First-principles data

Compound & Symmetry & Theory & Result \\
\hline
YScAlN3 & P3m1, #156 & GW (G0W0 from LDA) & calculated lowest direct bandgap 2.489 eV \\
CrAl2B2 & Imm2, #44 & PBEsol & cell volume per atom 11.4 Å³ per atom \\